Computed values

Hf₂NbTi₂C₅(010) [Imm2, no. 44] (film thickness 4.5 Å) was studied in DFT (r2SCAN) (remark: doubtful: it includes the strain energy of another functional's geometry), where its surface energy equals 1.87 J/m2.